First-principles data

anhydrite (CaSO4) (space group Cmcm), (100) surface, 7.0 Å film | r²SCAN | specific surface energy: 0.34 J/m²
Co3Ge2SiTi3 (space group P-6) | GGA-PBEsol | density of states within about 0.4 eV of the Fermi energy: 0.751 states/eV per atom | maximum local spin moment: 0.001 μ_B